First-principles data

Rb2OsO2F4 in C2/m, monoclinic, neutral Rb vacancy, supercell size: 36 atoms
functional: DFT-PBEsol
calculated widest band gap in the vicinity of the Fermi level: 1.888 eV
calculated energy separation between the highest filled and lowest empty states: 0.000 eV

Y6Ir3CoNi2Zn3 in Imm2
functional: DFT-PBEsol
formation energy from the elements: -0.6 eV atom⁻¹

La3Ga4Cl in I4/mcm
functional: TM
density of states N(E) averaged over approximately EF ± 0.4 eV: 0.396 states/eV per atom

TaNbMoP3 in Cm, monoclinic, neutral P vacancy (next to 2 Mo, 1 Nb and 3 Ta), relative to the pure elements, supercell of 36 atoms
functional: DFT-HSE06
remark: doubtful: it includes the strain energy of another functional's geometry
formation energy E_f: 4.4 eV